1. InGaAlAs3 [Pm], Zn on the Al site (site 1 of 2), 1/4 substitution: MACE-MPA-0 (machine-learned potential) substitution energy 0.47 eV
2. disodium tetrasulfide [I-42d], As on the S site (4-fold site), 1/16 substitution: PBE substitution energy 1.66 eV
3. Nb4AsP3 [Cc], Ge on the P site (site 2 of 3), 1/12 substitution: PW91 (remark: doubtful: it includes the strain energy of another functional's geometry) substitution energy 1.74 eV
4. SiC [P3m1], B substituting for C (site 4 of 5), 1 in 20: revTPSS (remark: doubtful: it includes the strain energy of another functional's geometry) substitution energy 2.24 eV